Calculated properties

Crystal	Symmetry	Method	Density of electronic states g(E) within roughly 0.2 eV on either side of the Fermi level [states/eV per atom]
Ge3MoNb2Si3	C2	AM05	0.334